Simulation summary

Formula, Space group, System, Method, Remark, Surface formation energy [J/m^2]
rhombohedral W₄Ti₃ (0001) surface, R-3m, 19.0 Å film, r2SCAN+SOC, -, 3.4
rhombohedral Sn₃ZnAu₃ (11-20) surface, R-3, 7.9 Å film, sX-LDA, doubtful: it includes the strain energy of another functional's geometry, 0.6
orthorhombic CoV₁₁ (001) surface, Immm, 18.4 Å film, HSE06, doubtful: it includes the strain energy of another functional's geometry, 2.9
monoclinic AgLaSrSe₃ (100) surface, P2₁/m, 22.9 Å film, r2SCAN+SOC, doubtful: it includes the strain energy of another functional's geometry, 0.7
Ta5RhPt4, P4/mmm, "(101) surface, 11.1 Å film", r2SCAN+rVV10+SOC, doubtful: it includes the strain energy of another functional's geometry, 3.3
cubic AuPtCaSr (110) surface, F-43m, 10.2 Å film, r2SCAN+rVV10, doubtful: it includes the strain energy of another functional's geometry, 0.8
tetragonal HZO (110) surface, I4₁/amd, 7.1 Å film, MS2, doubtful: it includes the strain energy of another functional's geometry, 1.3
trigonal NiNaO₆I (11-20) surface, P312, 7.4 Å film, HSE06, -, 0.9